{"formula": "APB with fault vector 1/2[1 -1 1] lying on (3 1 0) in OsAl of the CsCl type", "xc": "RPBE", "remark": "not checked against measurements", "E_APB [J/m2]": 0.309}